Computed values

Formula & Space group & System & Theory & Remark & Result \\
\hline
non-crystalline SiO$_{2}$ with 4.1 surface OH groups per square nanometer & - & reaction O-[C3H9Si]* + MoO2Cl2 → O-MoO2Cl* + [C3H9Si]Cl at a full inhibitor layer of hexamethyldisilazane (bound by SiMe3(NHSiMe3) + H* → SiC3H9* + SiC3H11N; 2.8 per nm²), less one molecule per cell,, A = 1.45 nm² per cell & optB88-vdW//r2SCAN+rVV10 & not checked against measurements; one patch of a glass that a learned potential made; the slab has a lower form & ΔE‡ relative to the separated reactants 0.89 eV; ΔE‡ (from the adsorbed state) 1.56 eV; reaction energy from the separated reactants to the adsorbed products -0.42 eV; reaction energy between isolated reactants and isolated products 0.44 eV \\
reaction Ti(N(CH3)2)4* + H* → Ti(N(CH3)2)3* + HN(CH3)2* on Al-terminated γ-TiAl(110) & - & - & r2SCAN+rVV10//rev-vdW-DF2 & this method puts whole depositions too far uphill; the slab's lower magnetic state isn't used & reaction energy relative to isolated adsorbed species, without coadsorbate interactions -1.00 eV \\
the aqueous cleavage of the Si-O bond of SiF2-O in the ring SiF2O(SiH2O)2 (a cluster model of strained SiO2) by acid hydrolysis with H3O⁺ & - & 3 further explicit waters, etchant at 1 mol/L, associative path & ωB97M-V/SMD//B3LYP-D4 & this method missed its lab check; probably too high, as the hydronium must stay beside the bond & gas-phase electronic energy component of the Gibbs free energy of activation at 25 °C -6.8 kJ/mol; contribution of implicit solvation to the free energy of activation at 25 °C 36.3 kJ/mol; ZPE contribution to ΔG‡ at 25 °C -4.0 kJ/mol; thermal enthalpy term ΔH‡_therm of the Gibbs energy of activation at 25 °C -0.8 kJ/mol; entropic contribution (−TΔS‡) to the Gibbs free energy of activation at 25 °C 53.8 kJ/mol \\
bixbyite indium sesquioxide & Ia$\bar{3}$ & defect pair of C incorporated on the O sublattice and Al incorporated on the In sublattice (C$_{O}$–Al$_{In}$), charge +4, C1 symmetry, local vibrational mode: the 7th highest of 7 found about its light atoms, mostly of atoms other than the defect's C and Al, in a phonon gap & DFT (r2SCAN) & further local modes may be missing & proportion of the vibrational mode's kinetic energy carried by an O neighbour 1.77 Å away from the Al of the defect (greater share of 2 such neighbours) 0.13; squared amplitude of the normalised mass-weighted eigenvector on one In atom at a distance of 2.85 Å from the defect Al 0.10; proportion of the vibrational mode's kinetic energy localised on the aluminum of the defect 0.07; squared amplitude of the normalised mass-weighted eigenvector on one O atom at a distance of 1.75 Å from the defect Al 0.07; kinetic energy distribution (KED) fraction for the more weakly contributing of 2 O atoms located 1.77 Å from the defect Al 0.02 \\
single tantalum adatom at a close-packed step of Mo(110) & - & - & r2SCAN+rVV10 & the slab's magnetism may be an artefact & d(Mo)_min at the bottom of the step 2.48 Å; atoms-in-molecules (Bader) charge at the step foot 0.27 e; size of the Hirshfeld local spin moment at the step foot 0.01 μB \\
solid Rh(C11H18P)(CO) (C11H18P has SMILES CCP(CC)CCc1cc[cH-]c1) & - & molecular crystal, space group Pna21, 4 formula units per primitive cell & PBE0-D4//rev-vdW-DF2 & the same calculation in rev-vdW-DF2 missed its lab check on differences between like compounds & electronic energy change on sublimation (no vibrational terms) 105.6 kJ/mol; Δ$_{sub}$H at 298 K (approximated by static Δ$_{sub}$E − 2RT) 100.7 kJ/mol; D4 dispersion contribution to the static sublimation energy 105.3 kJ/mol \\
amorphous InGaZnO4 of low density (5.53 g/cm³) & - & O atom (bonded to 2 In and 2 Zn; 3.43 Å from the defect) at interstitial H (charge +1; as a hydroxyl; nearest metals Zn at 2.4 Å, In at 2.6 Å, In at 2.7 Å, Ga at 2.9 Å and In at 3.4 Å) & DFT (r2SCAN) & not checked against measurements; a learned potential made the glass; includes a lasting rearrangement of the glass; without the cell's charged background, about 0.2 eV higher per unit of positive charge; with the core hole its sign may differ & initial-state O 1s core-level shift (CLS) from the mean O binding energy in the defect-free film 0.34 eV; O 1s BE shift (initial state only, same atom, defective minus pristine) -0.03 eV \\
Re$_{2}$Mo$_{3}$C & P4$_{1}$32 & after r2SCAN structural relaxation & LAK + Boltzmann transport with a constant relaxation time & the same calculation in r2SCAN missed its lab check on Hall coefficients for a constant mean free path & 295 K ordinary Hall coeff. (low field, − for electrons, + for holes) -0.624 ×10⁻¹⁰ m³/C \\
wurtzite CdS & P63mc & interstitial Ru & r2SCAN+rVV10 with HSE06 band edges & a lower state may be missing; such peaks were too low in GaN & vertical emission energy for radiative hole capture by the 0 state 1.36 eV \\
bare W(110) surface & - & inhibitor layer of methanesulfonic acid (bound by MeSO3H → CH3SO3* + ½ H2), A = 1.48 nm² per cell & rev-vdW-DF2//r2SCAN+rVV10 & r2SCAN+rVV10 missed its lab check on layers' densities and losses & areal density at saturation (limit: no sites left, or further molecules bound more than 2.0 eV less strongly than the first) 5.4 molecules per nm² \\
gaseous Hdmap & - & name: 1-dimethylamino-2-propanol & CCSD(T)//ωB97X-D3(BJ) & - & vertical IP 8.84 eV; adiabatic IP 7.63 eV \\
the reaction CH2C(CH)O* + O* → CH2C(C)O* + OH* on Ru(10-11) & - & - & RPBE//rev-vdW-DF2 & not checked against measurements & reaction energy relative to isolated adsorbed species, without coadsorbate interactions 0.22 eV \\
the reaction Hf(CH3)2(Cp)* → Hf(CH3)(Cp)* + CH3* on Si-terminated HfSi(210) (axes b < c < a) & - & - & optB88-vdW//rev-vdW-DF2 & this method puts whole depositions too far uphill & reaction energy relative to isolated adsorbed species, without coadsorbate interactions 0.43 eV \\
amorphous phase of In-Ga-Zn-O with 3:1:1 cation stoichiometry & - & In atom (bonded to 6 O; 3.71 Å from the defect) at an O vacancy (charge 0; the missing O was bonded to 2 In, 1 Ga and 1 Zn; nearest metals In at 1.4 Å, Ga at 1.7 Å, Zn at 2.5 Å, In at 2.5 Å and In at 3.7 Å) & DFT (r2SCAN) & such values missed their lab check, which had only other elements; a learned potential made the glass & C_Q(¹¹⁵In) -211 MHz; quadrupolar asymmetry parameter η$_{Q}$ 0.58 \\
pristine α-Al$_{2}$O$_{3}$(0001) & - & ordered monolayer of the sulfonic acid C12H26O3S (R-SO3H → RSO3* + H*, R = dodecyl, H* on a surface anion), molecular coverage 3.41 nm⁻², 2 per periodic cell & BEEF-vdW on rev-vdW-DF2 geometries & not checked against measurements & ΔE$_{rxn}$ per molecule (vs uncoated surface + gas, negative if favourable) -3.56 eV \\
bare monoclinic ZrO2(-111) & - & C atom (bonded to O and 2 C, and to O of the surface) of intact adsorbed hexafluoroacetylacetone (enol), coverage 0.75 per nm² & r2SCAN ΔSCF on r2SCAN+rVV10 geometries & not checked against measurements; at best metastable, as a reacted form is lower & BE(C 1s) minus that of C bonded to O and 2 C in H(hfac) gas with non-H neighbors at 1.31, 1.36 and 1.52 Å -0.56 eV; initial-state part of the C 1s shift (relative to C bonded to O and 2 C in gaseous Hhfac, 1.31, 1.36 and 1.52 Å from its heavy neighbours) 0.49 eV; final-state (screening) part of the C 1s shift (relative to C bonded to O and 2 C in gaseous Hhfac, 1.31, 1.36 and 1.52 Å from its heavy neighbours) -1.05 eV \\